DFT results

formula  space group  theory  effective mass of electrons [m_0]
TlPbO5As  C2/c, No. 15  r2SCAN  1.80
TiCr2Li3O6  P-1, No. 2  r2SCAN+U  2.20
NaMn2Mo2O10H3  C2/m  r2SCAN+U  10.00
Tl3OCl  P6_3/mmc, No. 194  r2SCAN+rVV10  0.32
AlFeBr6  Cm, No. 8  r2SCAN+U+rVV10  13.00
Co2LaSr3O8  Cm, No. 8  r2SCAN+U  4.30
BaBe2P2O8  P-3m1, No. 164  r2SCAN  0.69
PdNa2F4  P2_1/c, No. 14  r2SCAN  17.00